Calculated properties

Formula, Symmetry, System, Method, Remark, Result
beta-gallium sesquioxide, "C2/m, monoclinic", Pd interstitial (Pd_{i}), r²SCAN with HSE06 band edges, a lower state may be missing; less sure for a partly filled d or f shell; an unsure finite-size correction; the host's gap may be too narrow, (+4/+2) CTL above the VBM 1.27 eV; (+4/+2) CTL below the CBM 2.93 eV
monoclinic hafnium(IV) oxide, -, "Ni incorporated on the Hf sublattice (NiHf), net spin moment: 1 μB for charge +1, 2 μB for charge 0", HISS, the same atoms are lower as another defect; the spin is unsure; this method missed its lab check, (+1/0) CTL above the VBM 0.77 eV; (+1/0) CTL below the CBM 5.81 eV